Computed values

Q: What does r²SCAN give for Mg4PtAu (P4/mmm, no. 123)?
A: The 11 component of the elastic stiffness tensor in Voigt notation is 93.7 GPa, the 12 component of the elastic stiffness tensor in Voigt notation is 59.1 GPa, the 13 component of the elastic stiffness tensor in Voigt notation is 48.9 GPa, the 33 component of the elastic stiffness tensor in Voigt notation is 99.1 GPa, the 44 component of the elastic stiffness tensor in Voigt notation is 18.1 GPa and the 66 component of the elastic stiffness tensor in Voigt notation is 26.2 GPa.

Task: estimate the r²SCAN result for K4CdV5O15Cl (P4, no. 75).
Answer: 11 component of the elastic stiffness tensor in Voigt notation 99.4 GPa, 12 component of the elastic stiffness tensor in Voigt notation 42.9 GPa, 13 component of the elastic stiffness tensor in Voigt notation 19.4 GPa, 33 component of the elastic stiffness tensor in Voigt notation 37.0 GPa, 44 component of the elastic stiffness tensor in Voigt notation 13.4 GPa and 66 component of the elastic stiffness tensor in Voigt notation 28.7 GPa

Task: estimate the r²SCAN result for Hf2TiSe4 (C2/m).
Answer: 44 component of the elastic stiffness tensor in Voigt notation 58.7 GPa, 55 component of the elastic stiffness tensor in Voigt notation 48.4 GPa, 66 component of the elastic stiffness tensor in Voigt notation 50.5 GPa, 15 component of the elastic stiffness tensor in Voigt notation -18.4 GPa, 25 component of the elastic stiffness tensor in Voigt notation 12.0 GPa and 35 component of the elastic stiffness tensor in Voigt notation 13.6 GPa

Task: estimate the r²SCAN+U+rVV10 result for Sr3Fe2O5Br2 (I4/mmm, no. 139).
Answer: 11 component of the elastic stiffness tensor in Voigt notation 151 GPa, 12 component of the elastic stiffness tensor in Voigt notation 93.6 GPa, 13 component of the elastic stiffness tensor in Voigt notation 31.3 GPa, 33 component of the elastic stiffness tensor in Voigt notation 42.9 GPa, 44 component of the elastic stiffness tensor in Voigt notation 35.8 GPa and 66 component of the elastic stiffness tensor in Voigt notation 86.3 GPa